Computed values

formula; symmetry; case; method; remark; result
Pt2Al3; P-3m1; Ga substituting for Pt, 1 in 18; DFT-r2SCAN; -; N(E) within ~0.4 eV of EF 0.149 states/eV per atom
D019 Fe3Ga; -; Ru_Fe center, substitution level 1/18; DFT-PBEsol; -; "N(E) within ~0.4 eV of EF 0.818 states/eV per atom; spin polarisation in the vicinity of the Fermi level -3.25 %; total magnetic moment per cell 36.69 μB; largest on-site spin moment 2.242 μB"
MnGa; R-3m; Fe_Mn center (site 1 of 3), substitution level 1/13; HISS; -; "N(E) within ~0.4 eV of EF 0.367 states/eV per atom; spin polarisation in the vicinity of the Fermi level -25.44 %; total magnetic moment per cell 46.73 μB; largest on-site spin moment 3.954 μB"
Cu3NiTe2Se2; Cmm2; -; HSEsol; doubtful: the cells may differ in a second way, such as a distortion that only some of them made, so their differences needn't come from the stated change; N(E) within ~0.4 eV of EF 0.408 states/eV per atom
Ti2NbAl3; Cmmm; -; r2SCAN-L; -; N(E) within ~0.4 eV of EF 0.678 states/eV per atom
Sr3CaRu2O9; P21/c; Ba substituting for Sr (site 3 of 3), 1 in 12; DFT-PBEsol; "not the ground state; doubtful: the moment doesn't fit the electron count, so bands are partly filled on this k-mesh"; "N(E) within ~0.4 eV of EF 0.335 states/eV per atom; spin polarisation in the vicinity of the Fermi level 41.03 %; total magnetic moment per cell 17.25 μB; largest on-site spin moment 1.503 μB"
UNi2Sn; Fm-3m; -; HSEsol; doubtful: a missing or small moment may come from starting with too little spin, or none; N(E) within ~0.4 eV of EF 0.465 states/eV per atom
CuSbF6; P-31c; Cd substituting for Cu, 1 in 6; SOGGA; -; N(E) within ~0.4 eV of EF 0.201 states/eV per atom
TiPdZn2; F-43m; neutral Pd_Zn center (next to 4 Pd and 4 Zn), cell size N_atoms = 32; WC; -; N(E) within ~0.4 eV of EF 0.564 states/eV per atom
HfIrGa5; P4/mmm; Ge substituting for Ga (12-fold site), 20% Ge; DFT-PBEsol; -; N(E) within ~0.4 eV of EF 0.352 states/eV per atom
BaCoSi2; Pmmn; Y_Ba center, substitution level 1/8; DFT-r2SCAN; -; N(E) within ~0.4 eV of EF 0.498 states/eV per atom
PdGe3P2; P1; -; DFT-HSE06; -; N(E) within ~0.4 eV of EF 0.091 states/eV per atom
HfZr2TiN4; P4mm; Nb_Zr center (site 1 of 2), substitution level 1/8; mBEEF; -; N(E) within ~0.4 eV of EF 0.360 states/eV per atom
Mg3Al13; Amm2; neutral Al-on-Mg antisite (next to 11 Al and 1 Mg), 32-atom cell; v2-sregTM; doubtful: the k-mesh, or the interpolation on it, may be too coarse; N(E) within ~0.4 eV of EF 0.347 states/eV per atom
LaYMg6; P4/mmm; -; GAM; -; N(E) within ~0.4 eV of EF 0.673 states/eV per atom
Zr7TiN8; P4/mmm; neutral Va_N center (site 4 of 4), cell size N_atoms = 32; DFT-HSE06; -; N(E) within ~0.4 eV of EF 0.325 states/eV per atom